{"formula": "C2H4 on θ = 0.25 ML O (hcp hollows, 2×2) on Ru(0001)", "case": "associative (non-dissociative) adsorption at 0.99 nm⁻²", "xc": "r2SCAN+rVV10", "shortest bond from adsorbate C to surface Ru [Å]": 2.27, "largest change in C-C bond length on adsorption [Å]": 0.071, "largest change in C-H bond length on adsorption [Å]": 0.003}